Task: estimate the a dielectric-dependent hybrid + spin-orbit coupling result for the β-AlGaO3–β-Ga1.75In0.25O3 heterointerface on a (001) β-Ga2O3 substrate.
Answer: CBO (β-Ga1.75In0.25O3 relative to β-AlGaO3) -1.07 eV, theoretical band gap E_g of β-AlGaO3 6.04 eV and theoretical band gap E_g of β-Ga1.75In0.25O3 4.86 eV

Task: estimate the a dielectric-dependent hybrid + spin-orbit coupling result for the Bi0.5Y0.5ScO3–NaNb0.75Ta0.25O3 heterointerface on a (001) SrTiO3 substrate (remark: this method failed a lab check: barrier for electrons).
Answer: CBO (NaNb0.75Ta0.25O3 relative to Bi0.5Y0.5ScO3) -1.80 eV

Task: estimate the HSE06 + spin-orbit coupling result for the InP–Ga0.4375In0.5625As heterointerface on a (001) Ga0.4375In0.5625As substrate.
Answer: CBO (Ga0.4375In0.5625As relative to InP) -0.330 eV, VBO (InP relative to Ga0.4375In0.5625As) -0.439 eV, theoretical band gap E_g of InP 1.37 eV and theoretical band gap E_g of Ga0.4375In0.5625As 0.596 eV

Q: What does HSE06 + spin-orbit coupling give for the Ga0.875Al0.125As–Al0.4375Ga0.5625As0.5625P0.4375 heterointerface on a (001) GaAs substrate?
A: The CBO (Al0.4375Ga0.5625As0.5625P0.4375 relative to Ga0.875Al0.125As) is 0.112 eV, the VBO (Ga0.875Al0.125As relative to Al0.4375Ga0.5625As0.5625P0.4375) is 0.313 eV, the theoretical band gap E_g of Ga0.875Al0.125As is 1.44 eV and the theoretical band gap E_g of Al0.4375Ga0.5625As0.5625P0.4375 is 1.86 eV.